Calculations on a defect pair of substitutional As on the Si site and Si on the C site in 4H-SiC [P6_3mc] (4H polytype, charge 0, spin 1/2, on the hexagonal site of C and the quasi-cubic site of Si, about Cs symmetry, nucleus: C with 4 Si at 1.88 to 1.89 Å, 5.25 Å from the atom with the most spin) with r2SCAN on HSE06 geometries (remark: this charge is never the stable one) yield a local spin population from Voronoi analysis of 0.003 electrons. With HSE06, we obtain for a defect pair of substitutional C on the O site and substitutional La on the Hf site in polar orthorhombic HfO2 [Pca2_1] (charge 0, spin 1/2, on the O site with 4 Hf at a mean 2.18 Å, about C1 symmetry, nucleus: Hf with 6 O at 2.05 to 2.17 Å and 1 C at 2.57 Å, 2.57 Å from the atom with the most spin) (remark: the electron may be partly the host's own) a local spin population from Voronoi analysis of 0.067 electrons, an atomic s spin population ρ_s (PAW sphere) of 0.002 electrons, an integrated p spin density inside the atomic PAW sphere of 0.004 electrons and a d-orbital spin population in the atom's PAW sphere of 0.044 electrons.